Simulation summary

Task: estimate the rev-vdW-DF2 result for W(cyclo[CCHCHCHCHCH]) adsorbed on Si-terminated tetragonal WSi2(112) precovered with 14.5 Si per nm² (surface cell area 1.24 nm²) (remark: the surface itself rearranges; the layer rearranges into a higher form than its reference, and a lower one may exist; the search may have missed a lower arrangement of the layer).
Answer: shortest W-Si distance (adsorbate W, surface Si) 2.52 Å, shortest C-Si distance (adsorbate C, surface Si) 1.93 Å, longest W–C bond in the adsorbed species 2.36 Å and maximum C-C bond length within the adsorbate 1.45 Å